MgZnSnSe4 (I-4, no. 82) / r2SCAN and r2SCAN+rVV10 / highest linear electro-optical (Pockels) coefficient 5.71 pm/V / max. electro-optic FOM (n³r) 89.3 pm/V / largest n³r divided by the dielectric constant along the field 9.85 pm/V